Calculated properties

Within PET-OMAD-S (machine-learned potential), ScInN2 (R-3m) (remark: without LO-TO splitting) is found to have a highest zone-center phonon frequency of 569 cm⁻¹.